Task: estimate the HISS result for the Cl-decorated V_S near the interface between amorphous HfO2 and monolayer WS2 (1.5 Å into the monolayer WS2 from interface 1) (remark: one site in one model; not checked against measurements).
Answer: passivation ΔE referenced to molecular Cl2, midgap Fermi level of single-layer WS2, negative if exothermic -2.11 eV and passivation reaction energy (negative if exothermic) from HCl, releasing 1/2 H2 (Fermi level at mid-gap of monolayer WS2) -1.09 eV